DFT results

Task: estimate the HSE06@PBE result for a two-dimensional structure of Mo2 S1 Se2 Te1.
Answer: computed band-gap energy 1.83 eV

Q: What does GGA-PBE give for the (110) surface of AuGaAl (F-43m) (4.3 Å film)?
A: The DOS within ~0.2 eV of E_F is 0.514 states/eV per atom.

Q: What does rev-vdW-DF2 give for a two-dimensional structure of CdCl2-type NiCl2 (2L)?
A: The electron affinity is 5.75 eV.

Task: estimate the GGA-PBEsol result for a two-dimensional structure of Nb1 Se4 W1.
Answer: WF 5.40 eV